formula	space group	functional	mean Bader charge (Zr) [e]	mean Bader charge (Cu) [e]	mean Bader charge (Ga) [e]
Ga3CuZr2	Cm	r²SCAN	1.38	-0.69	-0.69